With PET-MAD-S 1.6 (machine-learned potential), we obtain for a (11-20)-oriented CaGa2GeTe surface in P63mc, No. 186 (8.5-Å-thick slab) a surface energy of 0.7 J/m².
With DFT-LDA, we obtain for the (0001) surface of hcp Au in P63/mmc (12.2 Å film) (remark: doubtful: it includes the strain energy of another functional's geometry) a surface energy of 1.5 J/m². Measurements on Au (Fm-3m) find a mean surface energy of 1.4 J/m² (solid-vapor).
With PBEsol+U, we obtain for a (10-10)-oriented anti-CdI2-type OTi2 surface in P-3m1, No. 164 (12.9-Å-thick slab) (remark: doubtful: it includes the strain energy of another functional's geometry) a surface energy of 2.9 J/m².
Calculations on the (100) surface of LiFeAs in P4/nmm (9.3 Å film) with DFT (PBEsol) (remark: doubtful) yield a surface energy of 1.6 J/m².
Calculations on a (100)-oriented MoN2W surface in Imm2, No. 44 (4.3-Å-thick slab) with MACE-MPA-0 (machine-learned potential) yield a surface energy of 2.1 J/m².
Calculations on a (100)-oriented BaO6Ta2 surface in Pbam, No. 55 (12.2-Å-thick slab) with DFT (PBE) (remark: doubtful: it includes the strain energy of another functional's geometry) yield a surface energy of 0.7 J/m².
With PET-OMAD-S (machine-learned potential), we obtain for the (10-10) surface of WN in P63mc (7.6 Å film) a surface energy of 1.5 J/m².
Calculations on a (11-20)-oriented OTe2Y2 surface in P-6m2, No. 187 (8.0-Å-thick slab) with DFT-LDA (remark: doubtful: it includes the strain energy of another functional's geometry) yield a surface energy of 0.4 J/m².
Calculations on the (100) surface of WGeSi in P4/nmm (6.5 Å film) with DFT (PBEsol) yield a surface energy of 2.6 J/m².
With DFT-LDA, we obtain for the (110) surface of SnS2 in I-42d (7.6 Å film) a surface energy of 0.7 J/m².
Calculations on the (10-10) surface of wurtzite ZnO in P63mc (11.2 Å film) with PBE+D3+U (remark: doubtful: it includes the strain energy of another functional's geometry) yield a surface energy of 1.2 J/m².
Calculations on a (100)-oriented Bi3Ca2K5 surface in I4/mmm, No. 139 (11.3-Å-thick slab) with PET-OMAD-S (machine-learned potential) yield a surface energy of 0.3 J/m².